Computed values

CH3C(O)2CHC(CH3)O* → CH3C(O)2CHC(CH2)O* + H* on Rh(100) was studied in harmonic transition-state theory on RPBE//rev-vdW-DF2, where its log10 k_fwd (s⁻¹) at 200 °C equals 10.1, its log10 k_fwd (s⁻¹) at 300 °C equals 10.5, its log10 k_fwd (s⁻¹) at 400 °C equals 10.8 and its log10 of the site-normalized backward rate constant in s⁻¹ at unit coverages, 300 °C equals 6.9. The complex formed by a Ti dopant on a Hf site and a F dopant on an O site in HfO2 (hafnium oxide) (No. 29) (charge +2, spin 1/2, on the O site with 3 Hf at a mean 2.10 Å, about C1 symmetry, nucleus: Ti with 6 O at 1.88 to 2.10 Å and 1 F at 2.47 Å, part of the defect, 2.1 Å from the atom with the most spin) was studied in PBEsol on HSE06 geometries (remark: the electron may be partly the host's own), where its Voronoi atomic spin population ρ equals -0.024 electrons. Within r2SCAN on r2SCAN+rVV10 geometries, an O atom (in C5HF6O2; bonded to C, and to Ga of the surface; O-C 1.32 Å, O-surface Ga 1.87 Å) of reacted hexafluoroacetylacetone (enol) (split into C5HF6O2 (on Ga and N) and H (on N)) on bare GaN(10-10) surface (adsorbate coverage of 1.01 per nm²) (remark: other products may be lower) is found to have a ground-state q_Bader(O) of -1.20 e, a net Bader charge of the core-ionized oxygen atom, core-hole charge included of -0.71 e and an increase in the adsorbate's Bader electron population with the core hole (an overestimate of the charge transfer) of 0.25. Within r2SCAN+rVV10, the band of the in-plane vibration of H bonded to three Mo (mixed with the up-and-down vibration of H bonded to three Mo; the higher in wavenumber of 2 such; one mode per cell) at the reacting site after the step SiHMe3 → SiMe3* + H* on bare Mo(110) (1.1 nm² cell) (remark: not checked against measurements; the product may have lower forms) is found to have an infrared intensity I⊥ (per cell, field perpendicular to the surface plane) of 0.6 km/mol. The reaction In(OCH3)2* + F* → In vacancy + InF(OCH3)2(g) at a top In atom (originally bonded to 3 O and 3 F) on F-covered bixbyite In2O3(111) with 3.4 F atoms per nm² (in-plane supercell area: 1.78 nm2) was studied in HSE06-D3(BJ)//r2SCAN+rVV10 (remark: not checked against measurements), where its energy to desorb the etch product equals 6.70 eV. Within r2SCAN+rVV10, one Si atom on free-standing monolayer h-BN with a single-ring six-atom nanopore (remark: barely checked against measurements) is found to have an Eb (most stable site, vs. free atom, positive when bound) of 6.54 eV and an energy relative to an adatom on the pristine sheet, at its deepest site of -5.80 eV. Within hybrid DFT (HSE06), the complex formed by B on the N site and an Al dopant on a B site in h-boron nitride (No. 194) (at the measured lattice, charge +3, spin 1/2, about Cs symmetry, nucleus: N with 3 B at 1.52 Å and 1 Al at 1.98 Å, 4.0 Å from the atom with the most spin) is found to have a net p-electron spin within the atom's projector augmented-wave sphere of 0.013 electrons. Within r2SCAN+rVV10, the reaction Si-H* + Si2Cl6 → Si-Si(SiCl3)Cl2* + HCl (ligand exchange on a hydrogen-ended surface; SiCl3 = trichlorosilyl) on (2×1)-reconstructed Si0.5Ge0.5(100) surface with each dimer atom capped by a single hydrogen atom (1.22 nm² simulation cell) (remark: one random arrangement of the alloy) is found to have a TS distance between the H and Cl atoms that become bonded of 1.89 angstrom, a TS distance between the two Si atoms that become bonded of 2.73 angstrom, a d(Si–H) at the TS (bond cleaved) of 1.73 angstrom, a d(Si–Cl) at the TS (bond cleaved) of 2.92 angstrom and a lower bound on the imaginary vibrational wavenumber of the transition state of 486 cm⁻¹. Dissolved Mn in Ni3Si (trinickel silicide) (No. 221) (Δμi ≤ 0 and vacancy E_f ≥ 0 as the only bounds on the rich limits, no limits from other compounds) was studied in PBEsol on r2SCAN geometries (remark: not checked against measurements), where its activation energy for interstitial diffusion at equilibrium under Ni-rich conditions, referenced to the most stable site equals 4.62 eV and its activation energy for interstitial diffusion at equilibrium under Si-rich conditions, referenced to the most stable site equals 4.88 eV. Within HISS, a Cu interstitial in corundum (alumina) (total magnetization (μB): 0 for q = +1, 1 for q = 0) (remark: one charge is never the lowest (negative U); from an extrapolated curve; such values missed their lab check) is found to have a Franck–Condon energy EFC in final charge state 0, from the ground-state geometry of initial charge state +1 of 2.24 eV and a S (q = 0, from the q = +1 geometry) of 43. The recoil ejection of ZrF2 from the surface of fluorinated m-ZrO2 (001) with bridging F at 7.5 per nm² (whole ZrF2 group kicked away from the surface along its normal, ligands shared with neighbours included, 4 Zr-O and 2 F-Zr surface bonds, Zr 1.14 Å below the topmost atom, 1.07 nm² slab cell at 0 K) was studied in HSE06 on r2SCAN geometries (remark: not checked against measurements), where its E_removal (neutral ZrF2 to infinite separation, unrelaxed) equals 16.78 eV. the bimolecular gas-phase exchange ScCl3 + Ga(CH3)3 → Sc(CH3)Cl2 + Ga(CH3)2Cl was studied in collision-limit rate theory on PW6B95-D3(BJ)//ωB97X-D3(BJ) (remark: not checked against measurements; no saddle was found, and the real rate may be far lower), where its log10 of an upper limit on the rate constant (cm³ molecule⁻¹ s⁻¹) at 100 °C in the high-pressure limit equals -17.5, its log10 of an upper limit on the rate constant (cm³ molecule⁻¹ s⁻¹) at 200 °C in the high-pressure limit equals -15.5, its log10 of an upper limit on the rate constant (cm³ molecule⁻¹ s⁻¹) at 300 °C in the high-pressure limit equals -14.2 and its log10 of an upper limit on the rate constant (cm³ molecule⁻¹ s⁻¹) at 400 °C in the high-pressure limit equals -13.2. The complex formed by a Cl dopant on a C site and an Al dopant on a Si site in 4H-silicon carbide (4H polytype, charge -1, spin 1/2, on the hexagonal site of C and the quasi-cubic site of Si, about C1 symmetry, nucleus: Si with 4 C at 1.88 to 1.90 Å and 1 Si at 2.63 Å, 2.63 Å from the atom with the most spin) was studied in hybrid DFT (HSE06), where its Voronoi atomic spin population ρ equals 0.058 electrons, its atomic s spin population ρs (PAW sphere) equals 0.002 electrons, its net p-electron spin within the atom's projector augmented-wave sphere equals 0.002 electrons and its d-projected spin magnetization within the atom's PAW sphere equals 0.015 electrons. Within r2SCAN+rVV10, one Sc adatom on free-standing monolayer h-BN with a Stone-Wales defect (remark: not checked against measurements; the highest hop lies on one face, not in the crossing) is found to have a permeation barrier across the sheet, referenced to the lowest-energy site of 3.86 eV. Within optB88-vdW//rev-vdW-DF2, the surface reaction Al(CH3)Cl2(ads) → Al(CH3)Cl(ads) + Cl(ads) on CoAl(110) (Al/Co termination, Al precoverage 13.2 nm⁻²) (periodic surface cell of 0.91 square nanometres) (remark: the same calculation in rev-vdW-DF2 missed its lab check on clean surfaces' barriers; the saddle has no imaginary mode on a rigid slab; the clean surface was searched harder than the layer; a reactant or product has no intact minimum; the clean surface's value is doubtful; further bonds break past the saddle) is found to have a ΔETS relative to the clean surface (gas-phase reference for both) of -0.05 eV. Within rev-vdW-DF2//r2SCAN+rVV10, the reaction HF(g) → F(surface) + 1/2 H2(g) on Pd(111) + 7.6 F/nm² (adsorbed on the bare surface) (in-plane supercell area: 0.79 nm2) (remark: r2SCAN+rVV10 missed its lab check; a rebuilt layer, which a real surface needn't reach; its electronic state is in doubt; r2SCAN+rVV10's magnetism here may be an artefact) is found to have an integral reaction energy at this coverage, averaged from zero coverage of 0.65 eV. amorphous Ru50Nb50 (melt-quenched) was studied in r2SCAN on PBEsol geometries (remark: a learned potential made the glass), where its DOS at EF equals 0.83 states/(eV atom). An H atom (neighbours Zn at 1.67 Å (which has 3 O), Zn at 1.71 Å (3 O); nearest O at 2.62 and 2.64 Å) at an O vacancy holding two H (charge +2; as one H on metal and a hydroxyl; the missing O was bonded to 1 In, 1 Ga and 2 Zn; nearest metals Zn at 1.9 Å, Zn at 2.0 Å, Ga at 2.2 Å, In at 2.4 Å and Ga at 3.5 Å) in amorphous In-Ga-Zn oxide (In:Ga:Zn = 1:4:1) was studied in DFT (r2SCAN) (remark: such values missed their lab check, which had only other elements; a learned potential made the glass; the structure isn't a minimum in HSE06), where its ²H quadrupole coupling constant C_Q equals -0.041 MHz and its quadrupolar asymmetry equals 0.66. Within B3LYP-D4/C-PCM, the second transition state in the aqueous cleavage of the B-N bond of B(NH2)2-NHB(NH2)2 (a cluster model of boron nitride) by HF with H3O⁺ (3 further explicit waters, etchant at 1 mol/L, its parts already together, associative path; at this point: H transfer) is found to have a B–N distance to the leaving group of 1.501 angstrom and an absolute value of the imaginary frequency of 926 cm⁻¹. GeF3-OSi(OH)3 (cluster model of germanium silicate) undergoing acid hydrolysis of its Ge-O bond by H3O⁺ in water (associative attack at 1 molar etchant, with 3 more water molecules included explicitly) was studied in ωB97M-V/SMD//B3LYP-D4 (remark: this method missed its lab check), where its ΔE_elec of the adduct intermediate Int3 vs. separated reactants equals -81.0 kJ/mol, its electronic energy of the fourth transition state relative to the separated reactants (Ge-O breaks and 2 H transfers) equals -45.4 kJ/mol and its Eel(product complex) − Eel(separated reactants) equals -93.2 kJ/mol. Within DFT (PBEsol), polar orthorhombic Hf0.25Zr0.75O2 with Si substituting for 6.25% of the cations (at zero stress, one Zr23Hf7Si2O64 SQS realization, spatially uniform switching, roles of polar and spacer layers exchanged) (remark: not checked against measurements; a more distorted form of the stress-free polar phase is lower) is found to have a polarization switching barrier of 18.6 meV per formula unit, an energy of the switched state relative to the initial state, with the dopant sites unchanged of -1.2 meV per formula unit and a spontaneous polarization Ps (half the switched charge along c) of 41.0 μC cm⁻². The etch step (*Ge)(*Si)SiCl2 + Cl(g) → (*Ge)SiCl3 + *Si• (Cl• breaking the Si-Si back bond; once the site has reacted with 1 Cl2; Ge in place of one of the site's Si neighbours) on Si(100)-(2×1), with one Cl on each dimer atom (1.18 nm² cell) was studied in RPBE//r2SCAN+rVV10 (remark: not checked against measurements; includes the strain of a crowded layer; without the halogen atom's spin-orbit coupling), where its reaction energy from separated reactants to product at the most favorable site found equals -1.82 eV. A Ga atom (neighbours O at 1.82, 1.89, 2.00 and 2.20 Å; H at 1.64 Å; nearest metal In at 3.00 Å; 1.64 Å from the defect) at an O vacancy with one H 2.0 Å away (charge -1; as H on metal; the missing O was bonded to 3 In; the metals nearest to the vacant site are In at 1.7 Å, In at 1.7 Å, In at 2.2 Å, Ga at 3.6 Å and Ga at 3.6 Å) in amorphous In-Ga-Zn oxide (In:Ga:Zn = 3:1:2) was studied in HSE06 ΔSCF on r2SCAN geometries (remark: not checked against measurements; a learned potential made the glass; metals trap two of the electrons, and in HSE06 such forms are almost never as stable as charge +1; without the cell's charged background, about 0.2 eV higher per unit of positive charge), where its Ga 2p binding energy relative to the average for gallium in the defect-free film equals -0.33 eV. Ge diffusing by the vacancy mechanism in NbAl3 (niobium trialuminide) (No. 139) (Al sublattice, paired with V_Al, rich limits at the elemental references or the onset of spontaneous vacancy formation, other compounds not considered) was studied in RPBE on r2SCAN geometries (remark: the same calculation in r2SCAN missed its lab check; diffusion in real samples may be far faster), where its Q with thermal equilibrium vacancies (Nb-rich limit) equals 2.19 eV and its Q with thermal equilibrium vacancies (Al-rich limit) equals 2.74 eV. Within r2SCAN + transition-state theory with a kT/h prefactor, a Si dangling bond (backed by two Si and one Ge, a centre of the Pb family) near the interface of SiO2 on Si0.5Ge0.5(001) with the in-plane lattice parameter of the Si0.5Ge0.5 fixed to that of Si (0.9 Å into the Si0.5Ge0.5 from interface 1, total charge 0, reaction: Si• + HCl → Si-Cl + H) (remark: one path at one site in one model; a route with other bond changes is lower; the released atom ends up bonded, not free; not checked against measurements) is found to have a log10 of the ZPE-corrected forward rate constant in s⁻¹ at 125 °C of 7.0 and a log10 of the ZPE-corrected forward rate constant in s⁻¹ at 400 °C of 9.6. a •As≡Ga3 dangling bond with an added Cl, near the interface of HfO2 on GaAs(110) (1.1 Å into GaAs from interface 2, the lower-side (110) GaAs–HfO2 interface) was studied in hybrid DFT (HSE06) (remark: one site in one model; one charge is only metastable; a lower structure may be missing; the passivant also bonds to other atoms; the passivant doesn't stay bonded at the defect; the defect moves or rebonds away from this site; a nearby site is lower; a lower state of another sort isn't counted; its depth differs with its charge; this method missed its lab check), where its defect transition level (0/-1) above EV of GaAs equals -0.23 eV. MoCl4* + SiI3* → MoCl3* + SiClI3* over the Si-terminated (10-11) surface of the hexagonal polymorph of MoSi2 was studied in harmonic transition-state theory on rev-vdW-DF2 (remark: this method missed its lab check on barriers; the surface itself rearranges; an adsorbate has partly split; a lower path, on which other bonds change too, may exist), where its 200 °C forward rate constant per site at unit coverages, log10(k/s⁻¹) equals -4.7, its 300 °C forward rate constant per site at unit coverages, log10(k/s⁻¹) equals -1.6 and its 400 °C forward rate constant per site at unit coverages, log10(k/s⁻¹) equals 0.5. An O atom (bonded to 2 Ga and 1 Zn; 3.32 Å from the defect) at an O vacancy with one H 2.5 Å away (charge -1; as H on metal; the missing O was bonded to 1 Ga and 3 Zn; the metals nearest to the vacant site are Ga at 1.6 Å, Zn at 1.6 Å, Zn at 1.7 Å, Zn at 2.5 Å and Ga at 3.2 Å) in amorphous Ga-Zn oxide (Ga:Zn = 1:5) was studied in DFT (r2SCAN) (remark: not checked against measurements; a learned potential made the glass; metals trap two of the electrons, and in HSE06 such forms are almost never as stable as charge +1; without the cell's charged background, about 0.2 eV higher per unit of positive charge; with the core hole its sign may differ), where its initial-state oxygen 1s core-electron binding energy minus its mean value in the film without defects equals -0.05 eV and its defect-induced initial-state shift in the O 1s binding energy of the same atom equals -0.15 eV. Within ωB97M-V/SMD//B3LYP-D4, the first saddle point for H3O⁺ acid hydrolysis of the Si-N bond of SiF3-NHSiH3, a cluster model of silicon nitride, in water (4 further explicit waters, etchant at 1 mol/L, associative path; at this point: Si-O forms) is found to have a Si-N Wiberg bond order (bond to the leaving group) of 0.84, a q_IAO(central Si) of 2.01 e, an IAO partial charge of the leaving nitrogen atom of -1.19 e and a WBI(Si–O, forming) of 0.23. oxygen interstitial defect in a-Ga-Zn-O, Ga/Zn = 1/2 (at a site where it rests at charge 0 as a peroxide ion, with O bonded to Zn at 1.97 Å, Zn at 2.04 Å, Zn at 2.20 Å, and O bonded to Zn at 2.01 Å, Ga at 2.20 Å, Zn at 2.50 Å, Fermi level at the conduction band minimum, against ½O2) was studied in DD-PBE0 (remark: a learned potential made the glass; not checked against measurements, and a related check on crystals missed; one site in one model), where its defect formation energy E^f[X^q] for q = -2 equals -2.86 eV. HfO2:C in the monoclinic P21/c phase, C on 3.12% of the anion sublattice, compensating V_O on 3.12% of sites (Hf32C2O60 supercell, cell shape and volume relaxed to zero stress) was studied in r2SCAN+rVV10 (remark: not checked against measurements), where its polycrystalline bulk modulus in the Hill approximation equals 218 GPa and its G_VRH equals 101 GPa. gaseous GaH3(OMe2) (name: (dimethyl ether)trihydridogallium) was studied in binary-encounter-Bethe (BEB) theory on Hartree-Fock orbitals with an ωB97M-V threshold (remark: this method missed its lab check), where its total electron ionization (EI) cross-section maximum equals 11.3 Å².